DFT results

At the PET-OMAD-S (machine-learned potential) level, Sb_Sn (site 2 of 4) in Si6CSn4Ge in P1 (sublattice concentration 1/12) shows a substitution energy of 0.30 eV.